DFT results

r2SCAN run on Ag2NiSnS4 [I-4, No. 82] (remark: doubtful: the run may have ended in a false, metastable or unconverged electronic or spin state) finished: near-Fermi-level density of states (DOS, window half-width ≈ 0.4 eV) = 0.393 states/eV per atom, maximum phonon frequency at Γ (simulation cell) = 485.4 cm⁻¹, maximum local spin moment = 1.215 μ_B
PET-MAD-S 1.6 (machine-learned potential) run on SnGeP2 [I-42d] finished: lowest zone-centre optic mode frequency (negative when imaginary) = 42.74 cm⁻¹
SCAN+rVV10 run on SmB5C [P4mm] finished: near-Fermi-level density of states (DOS, window half-width ≈ 0.2 eV) = 0.591 states/eV per atom, spin polarization P close to the Fermi level = 80.86 %, maximum local spin moment = 5.503 μ_B
r²SCAN+D3(BJ) run on SnPt3Te8 [C2/m] finished: V/N = 26.3 A^3/atom